First-principles data

compound; system; method; remark; bulk-to-segregation-site energy difference for the solute, substitutional in bulk RuAl as reference (negative = exothermic segregation) [eV]
P substituting for Al at the Σ5 (210)[001] symmetric tilt grain boundary in RuAl with the CsCl structure; substituted for Al where the boundary is most open, one solute atom per 1.19 nm² of grain boundary; DFT (r2SCAN); not checked against measurements; 0.84